Simulation summary

## B hopping along O-Si⁴⁺-O at a thick rough Si(001)/SiO2 interface, model C (around 15: Si-O-Si 134° and 142°) with charge +1
PET-MAD (a learned potential) results
reaction energy of the hop: 0.349 eV
activation barrier Ea for the diffusion jump: 3.08 eV

## C diffusion via the O–Si⁴⁺–O path at the SiO2/Si(001) interface (model A, around site 30, ∠Si–O–Si = 161° and 154°)
HSE06 (CP2K, on a learned potential's structure) results
reaction energy of the hop: -0.584 eV
activation barrier Ea for the diffusion jump: 1.08 eV